First-principles data

PdCoNbSi$_2$ [#119] / TM / density of states within about 0.2 eV of the Fermi energy 0.566 states/eV per atom / spin polarisation of the electronic states near the Fermi level 34.04 % / highest spin magnetic moment among all atomic sites 0.401 μ_B